First-principles data

amorphous InGaZnO₄ generated with a cooling rate of 3 K/ps, O atom (bonded to 1 Ga and 3 Zn; 2.58 Å from the defect) at interstitial H (charge -1; as H on metal; nearest metals Zn at 1.8 Å, In at 2.0 Å, In at 2.4 Å, Ga at 2.7 Å and Ga at 2.7 Å) / DFT-r2SCAN (remark: such values missed their lab check; a learned potential made the glass; usually not the lowest form at this charge) / ¹⁷O quadrupole coupling constant (C_Q) 1.81 MHz / electric-field-gradient (EFG) asymmetry η 0.68